trigonal CsAlMo2O8 (P-3m1) by r²SCAN → Al quadrupolar coupling magnitude 0.070 MHz, frequency of the uppermost Al NQR line 0.021 MHz, principal component of the electric field gradient at the molybdenum site 3.25 ×10²¹ V/m², molybdenum electric field gradient (EFG) asymmetry parameter 0.00, Mo quadrupolar coupling magnitude 1.73 MHz, frequency of the uppermost Mo NQR line 0.519 MHz